Computed values

rutile tin dioxide in P4_2/mnm, point defect Ti(i) | HSE06 | E_ZPL (hole capture, initial charge +3) 1.82 eV | lattice relaxation energy for hole capture by the +3 charge state 1.03 eV | mean phonon energy E_ph for capture of a hole by the +3 charge state 72 meV | lower limit on the Huang–Rhys factor for hole capture by a center of charge +3 14.3 | classical barrier for nonradiative hole capture in charge state +3 0.15 eV | peak photon energy emitted if hole capture by the +3 charge state is radiative 0.79 eV